When cubic Ag3 Pt1 (Pm-3m) is calculated with GGA-PBE, the density is 12.62 g/cm^3, the average nearest-neighbour interatomic distance is 2.889 Å, the unit cell dimension a is 4.086 Å, the average nearest-neighbor distance around Pt (CN = 12) is 2.889 Å and the average nearest-neighbor distance around Ag (CN = 12) is 2.889 Å.

As measured, Ce1 Sn3 (Pm-3m) has a = 4.711 Å (cubic). When cubic Ce1 Sn3 (Pm-3m) is calculated with GGA-PBE, the unit cell dimension a is 4.719 Å, the density is 7.842 g/cm^3, the average nearest-neighbour interatomic distance is 3.337 Å and the minimum distance between any two atoms is 3.337 Å.

We ran GGA-PBEsol on Ta2HfSi6 (C222) and found that its unit cell dimension a is 4.820 Å, its cell parameter along the b axis is 8.297 Å, its c lattice constant is 6.638 Å, its density is 8.868 g/cm^3, its average nearest-neighbour interatomic distance is 2.587 Å and its minimum distance between any two atoms is 2.560 Å.

When a 2D slab of trigonal Al1 Bi1 S3 (P3m1) (1 layer) is calculated with r2SCAN+D4 (remark: doubtful), the EA is 3.33 eV.

When SiO2 (phase not stated) is measured, the mean surface energy is 0.307 J/m² (silica). We ran GGA-PBE on the (110) face of orthorhombic tridymite (SiO2) (C2221) (13.2 Å film) and found that its surface energy γ is 1.72 J m⁻².

We ran DFT-LDA on a sheet of WSeS (remark: doubtful: it includes the strain energy of another functional's geometry) and found that its alloy formation energy referenced to the corresponding WSe2 and WS2 sheets is -2.27 meV/atom.

When the hexagonal As1 Ca1 Li1(10-10) surface (P-62m) (18.6 Å film) is calculated with HSE06@PBE, the EA is 1.89 eV.

When the monoclinic As1 B2 Ga1 N2(010) surface (Cm) (9.1 Å film) is calculated with PBE+D3(BJ) (remark: doubtful: the cells may differ in a second way, such as a distortion that only some of them made, so their differences needn't come from the stated change), the ionization energy is 5.03 eV.

We ran GGA-PBEsol on the trigonal Al1 O3 Y1(11-20) surface (P3m1) (5.0 Å film) and found that its ionization energy is 6.10 eV.

When the (0001) surface of Co2AlSi2 (P-3m1) (4.6 Å film) is calculated with GGA-PBEsol (remark: doubtful: it includes the strain energy of another functional's geometry), the surface energy γ is 1.77 J m⁻².

Experiment gives NaI (Fm-3m) an ionisation energy of 7.3 eV (photoemission threshold). We ran GGA-PBE on the (001) surface of NaI (Fm-3m) (12.8 Å film) and found that its ionization energy is 6.02 eV.

We ran GGA-PBEsol on the hexagonal Mo2 N3 W1(11-20) surface (P-6m2) (8.5 Å film) and found that its electronic density of states near the Fermi level (within about 0.2 eV) is 0.583 states/eV per atom.

We ran PW91 on the (010) surface of PtPdGeSi (Pmc21) (12.2 Å film) and found that its electron work function is 4.18 eV.

As measured, MoSi2 (P6222) has a = 4.605, c = 6.56 Å (CrSi2 type, low-temperature phase) and a density of 6.29 g/cm³ (C40, hexagonal, X-ray). We ran r2SCAN meta-GGA on β-MoSi2 (P6222) and found that its unit cell dimension a is 4.584 Å, its c lattice constant is 6.576 Å, its density is 6.332 g/cm^3, its average nearest-neighbour interatomic distance is 2.555 Å and its minimum distance between any two atoms is 2.549 Å.

We ran MACE-MPA-0 (machine-learned potential) on a neutral oxygen vacancy (site 3 of 4) in trigonal Ge1 Mg4 O8 Si1 (P3m1) (28-atom cell, from the pure elements) and found that its E_form is 6.67 eV.

We ran GGA-PBE on a 2D slab of Mo1 S2 and found that its unit cell dimension a is 3.183 Å, its average nearest-neighbour interatomic distance is 2.412 Å, its thickness between the outermost atoms is 3.125 Å and its average nearest-neighbor distance around S (CN = 3) is 2.412 Å.